Simulation summary

- MgAs2O6 (P-31m): r2SCAN density ρ 5.01 g/cc, ΔE vs. competing phases -49 meV/atom, cohesive energy per atom 4.49 eV atom⁻¹
- Tm2Ir9B6 (P6/mmm): r2SCAN density ρ 15.25 g/cc, ΔE vs. competing phases -40 meV/atom, electronic density of states at the Fermi level N(EF) 0.19 per eV per atom
- Cu2HgSiTe3Se (Cm): r2SCAN+rVV10 density ρ 6.49 g/cc, ΔE vs. competing phases 23 meV/atom, cohesive energy per atom 3.18 eV atom⁻¹
- Y6TeO12 (R-3): r2SCAN density ρ 5.49 g/cc, ΔE vs. competing phases -42 meV/atom, cohesive energy per atom 6.62 eV atom⁻¹
- MgPtSn2 (Cmcm): r2SCAN density ρ 8.85 g/cc, ΔE vs. competing phases 141 meV/atom, cohesive energy per atom 3.86 eV atom⁻¹, electronic density of states at the Fermi level N(EF) 0.30 per eV per atom
- KMgAsO4 (Pna21): r2SCAN density ρ 3.03 g/cc, ΔE vs. competing phases 38 meV/atom, cohesive energy per atom 4.52 eV atom⁻¹
- Nb4CN3 (Pm-3m): r2SCAN density ρ 8.14 g/cc, ΔE vs. competing phases 170 meV/atom, cohesive energy per atom 6.96 eV atom⁻¹, electronic density of states at the Fermi level N(EF) 0.46 per eV per atom
- SrLaBi (I4/mmm): r2SCAN density ρ 6.56 g/cc, ΔE vs. competing phases 9 meV/atom, cohesive energy per atom 3.61 eV atom⁻¹, electronic density of states at the Fermi level N(EF) 0.66 per eV per atom